Formula & Case & Method & Zero-point correction to the adsorption energy before reaction [eV] & Zero-point energy correction to the reaction energy, from separated reactants to separated products [eV] \\
\hline
Si(100)-(2×1), with one F on each dimer atom & etch step (*Ge)SiF3 + F2(g) → *GeF + SiF4(g) (F2 breaking the last Si-Ge back bond; once the site has reacted with 2 F2; Ge in place of three of the site's Si neighbours), 1.18 nm² cell & r²SCAN+rVV10 & 0.02 & 0.05 \\